Calculated properties

Sc3N2S (P-3m1); r²SCAN; electrical resistivity at 300 K 16.2 μΩ·cm